DFT results

r2SCAN meta-GGA gives a Ga atom (bonded to 4 O; 3.38 Å from the defect) at an O vacancy with one H 2.5 Å away (charge +1; as H on metal; the missing O was bonded to 3 Ga; the metals nearest to the vacant site are Ga at 1.8 Å, Ga at 2.2 Å, Ga at 2.3 Å, Zn at 2.8 Å and Ga at 3.1 Å) in a-In–Ga–Zn–O with cation ratio In:Ga:Zn = 1:4:1 (remark: such values missed their lab check; a learned potential made the glass) a ⁷¹Ga NMR quadrupolar coupling parameter C_Q of -13.5 MHz and a quadrupolar asymmetry parameter ηQ of 0.49. r2SCAN meta-GGA gives a Ga atom (bonded to 4 O; 3.29 Å from the defect) at an O vacancy with one H 2.6 Å away (charge -1; as H on metal; the missing O was bonded to 4 Ga; the metals nearest to the vacant site are Ga at 1.5 Å, Ga at 1.8 Å, Ga at 2.3 Å, Ga at 2.3 Å and Ga at 3.3 Å) in Ga2O3 in the amorphous phase (remark: such values missed their lab check; a learned potential made the glass; metals trap two of the electrons; the sign means little, as η is near 1) a ⁷¹Ga NMR quadrupolar coupling parameter C_Q of -23.1 MHz and a quadrupolar asymmetry parameter ηQ of 0.96. HSE06 on r2SCAN geometries gives a Ga atom (bonded to 4 O; 2.54 Å from the defect) at interstitial H (charge -1; as H on metal; nearest metals Ga at 1.6 Å, Ga at 2.5 Å, Zn at 2.6 Å, Ga at 2.9 Å and Ga at 3.1 Å) in Ga-Zn-O in the amorphous phase (Ga:Zn at. ratio 2:1) (remark: such values missed their lab check; a learned potential made the glass; usually not the lowest form at this charge) a ⁷¹Ga NMR quadrupolar coupling parameter C_Q of -15.6 MHz. LAK on r2SCAN geometries predicts that a Ga atom (neighbours O at 1.88, 1.91, 1.92 and 1.93 Å; H at 1.72 Å; nearest metal Ga at 2.83 Å; 1.72 Å from the defect) at interstitial H (charge -1; as H on metal; nearest metals Ga at 1.7 Å, In at 2.1 Å, Ga at 2.5 Å, Ga at 3.1 Å and Ga at 3.4 Å) in amorphous In-Ga oxide (In:Ga = 1:2) (remark: such values missed their lab check; a learned potential made the glass; usually not the lowest form at this charge) has a ⁷¹Ga NMR quadrupolar coupling parameter C_Q of 22.7 MHz and a quadrupolar asymmetry parameter ηQ of 0.34.